Calculated properties

PBE+D3(BJ) run on tolbachite (copper dichloride), ultrathin sheet, thickness 1 layer finished: electron affinity = 6.35 eV
DFT-LDA run on 1T-CrTe2 in P-3m1, sheet, 4 layers finished: magnetic moment = 0.79 μB per atom
HSE06@PBE run on PbSnTe2, (110) film, about 10 Å thick ({100} on the underlying cubic axes) finished: calculated E_gap = 0.49 eV
GGA-PBE run on TaWO4 in Cmmm, #65 (remark: doubtful: it includes the strain energy of another functional's geometry) finished: formation energy from the elements = -2.20 eV per atom
GGA-PBEsol run on C15 HfMo2 finished: unit cell dimension a = 7.491 Å [lab value: a = 7.56 Å (C15 Cu2Mg type)]
DFT-LDA run on InGa3S6 in R3, #146, neutral In_i, periodic cell with 30 atoms (remark: doubtful) finished: net spin magnetic moment per cell = 0.000 Bohr magnetons, maximum spin magnetic moment on a single atom = 0.000 Bohr magnetons
GGA-PBEsol run on TaNbAl6 in C2/m, #12, neutral V_Al (next to 8 Al, 2 Nb and 2 Ta), vs. pure elements, 24 atoms/cell finished: E_form = 2.37 eV
revPBE run on (001) K2NiF4-type Sr2VO4 surface, 6.4 Å slab finished: magnetic moment = 0.12 μB per atom